First-principles data

reaction Ru(CH3)Cp(CO)2(g) + 3 HCHO(g) → Ru(s) + 3 C2H2(g) + 5 CO(g) + 4 H2(g) by CCSD(T) with measured sublimation enthalpies => reaction enthalpy at 298 K 6.89 eV
In-Ga-Zn oxide (amorphous, 3:2:1 metal atomic ratio), In atom (with a share of the trapped electrons; neighbours O at 2.20, 2.21, 2.30, 2.31 and 2.33 Å; nearest metal In at 2.85 Å; 4.74 Å from the defect) at interstitial H (charge -1; as a hydroxyl; nearest metals Zn at 2.6 Å, Ga at 2.6 Å, In at 2.8 Å, Ga at 2.9 Å and Zn at 3.3 Å) by LAK on r2SCAN geometries (remark: such values missed their lab check, which had only other elements; a learned potential made the glass; metals trap two of the electrons, and in HSE06 such forms are almost never as stable as charge +1; includes a lasting rearrangement of the glass) => quadrupole coupling C_Q of ¹¹⁵In 214 MHz, field-gradient asymmetry η 0.64